Calculated properties

- Al12NiMn (Amm2, no. 38): DFT-r2SCAN ⟨q_Bader⟩(Mn) -4.01 e
- SrBiAuTe3 (P21/m): r²SCAN+rVV10 EFG tensor eigenvalue Vzz for Au -4.95 ×10²¹ V/m², asymmetry parameter of the electric field gradient at Au 0.74, unsigned quadrupole coupling constant (QCC) of Au 65.4 MHz, highest-frequency Au NQR line 35.6 MHz
- Cu2YCeSi2 (P-3m1, no. 164): DFT-r2SCAN cerium 5d occupation number per atom 2.2, mean energy of the filled cerium 5d states measured from the Fermi level -2.47 eV, cerium 4f occupation number per atom 1.1, mean energy of the filled cerium 4f states measured from the Fermi level -0.30 eV, yttrium 4d occupation number per atom 2.0, mean energy of the filled yttrium 4d states measured from the Fermi level -2.68 eV
- AcHgH2F8 (P-1): DFT-r2SCAN EFG tensor eigenvalue Vzz for Hg -22.9 ×10²¹ V/m², asymmetry parameter of the electric field gradient at Hg 0.83, unsigned quadrupole coupling constant (QCC) of Hg 214 MHz, highest-frequency Hg NQR line 119 MHz
- La4Mg3Al (P4/mmm): DFT-r2SCAN bare plasma frequency ωpl 2.33 eV, root mean square (RMS) electron velocity on the Fermi surface 2.84 ×10⁵ m/s, resistivity–mean free path product (ρλ) 29.3 ×10⁻¹⁶ Ω m², plasma frequency along the direction where it is lowest 1.77 eV, largest principal value of ωp 2.56 eV, resistivity scaling figure of merit ρλ for the best axis 23.6 ×10⁻¹⁶ Ω m²
- Ni4Sc3Si4 (Immm, no. 71): DFT-r2SCAN redness (a*) -3
- MnYbSb2 (P4/nmm, no. 129): DFT-r2SCAN energy of the lowest plasmon mode 14.51 eV, width of the hyperbolic region 0.03 eV
- Co3Cs6Br14 (P1, no. 1): r²SCAN+U+rVV10 net spin moment 0.30 μB/atom
- NaLi2IrCl6 (R3), 193Ir Mössbauer spectrum: DFT-r2SCAN Ir quadrupole splitting 0.05 mm/s, EFG tensor eigenvalue Vzz for Ir 0.35 ×10²¹ V/m², asymmetry parameter of the electric field gradient at Ir 0.00
- Pd2SrF11 (I4/mcm, no. 140): DFT-r2SCAN spin-wave stiffness constant D 194 meV Å², exchange stiffness constant 0.36 pJ/m
- iridium(III) sulfide (Ir2S3) (Pbcn, no. 60): GW (G0W0@r²SCAN) calculated energy gap 1.43 eV
- Ge8Te7Se (R3m, no. 160), tellurium on the germanium site, 3a (0, 0, 0.5), allowed μi giving the lowest defect ΔHf: r²SCAN+rVV10 with HSE06 band edges defect formation energy of the +1 charge state for EF at the valence band edge 1.00 eV, defect formation energy of the 0 charge state for EF at the valence band edge 1.38 eV, defect formation energy of the -2 charge state for EF at the valence band edge 1.96 eV
- Bi2BaB4O10 (P21/c, no. 14), substitutional vanadium on the bismuth site, at (0.27, 0.65, 0.63), Wyckoff 4e, for the growth condition that minimizes the defect's E_f: r²SCAN with HSE06 band edges defect formation energy of the +2 charge state for EF at the valence band edge -2.61 eV, defect formation energy of the +1 charge state for EF at the valence band edge -0.51 eV, defect formation energy of the 0 charge state for EF at the valence band edge 1.68 eV, defect formation energy of the -1 charge state for EF at the valence band edge 4.97 eV, defect formation energy of the -2 charge state for EF at the valence band edge 9.68 eV, defect formation energy of the -3 charge state for EF at the valence band edge 13.30 eV
- dicobalt germanide (Co2Ge) (Pnma, no. 62): r²SCAN + SOC magnetocrystalline anisotropy energy per unit volume 0.42 MJ/m³, magnetocrystalline anisotropy energy 0.044 meV per magnetic atom, anisotropy field 1.8 T, magnetic hardness parameter 1.23, theoretical limit of the magnetic energy product (BH)_max 70 kJ/m³
- PtMg2Sc (Cmcm, no. 63): DFT-r2SCAN EFG tensor eigenvalue Vzz for Pt -6.71 ×10²¹ V/m², asymmetry parameter of the electric field gradient at Pt 0.06
- InCdAu4Y2 (P4/mmm, no. 123): DFT-r2SCAN EFG tensor eigenvalue Vzz for Au 1.60 ×10²¹ V/m², asymmetry parameter of the electric field gradient at Au 0.84, unsigned quadrupole coupling constant (QCC) of Au 21.1 MHz, highest-frequency Au NQR line 11.7 MHz